Simulation summary

* In3PAsSb [Imm2], (100) surface, 10.9 Å film: MACE-MPA-0+D3(BJ) (machine-learned potential) specific surface energy 0.64 J/m2
* (11-20)-oriented rhombohedral Co1 Rh1 surface [R-3m, rhombohedral], 3.9 Å thick layer: PBEsol specific surface energy 2.66 J/m2
* 2H-NbSe2, 2D slab, layer number N = 1: LDA cleavage energy Ecl 0.36 J/m2
* Ge1 O2, (0001)-oriented film, ca. 10 Å thick: PBE ionization energy 8.25 eV